| Formula | Symmetry | Method | Formation enthalpy [eV atom⁻¹] |
|---|---|---|---|
| MoRb₄S₄ | P4̄3m, cubic | PET-OMat-S (machine-learned potential) | -0.88 |